Computed values

| compound | case | functional | remark | energy barrier for permeation from the gas phase to the highest saddle point on the most favourable path through the glass [eV] | percolation barrier for diffusion through the glass, measured from the deepest site [eV] |
|---|---|---|---|---|---|
| a-SiO2 after densification | one Ne atom, in the ring of 7 Si and 7 O forming one cell's limiting constriction, whose centre lies 2.06 Å from the nearest atom of the undistorted network, shortest contact 2.30 Å for Ne···O | r²SCAN on r²SCAN+rVV10 geometries | not checked against measurements; the glass is a bond-switching model | 0.97 | 1.00 |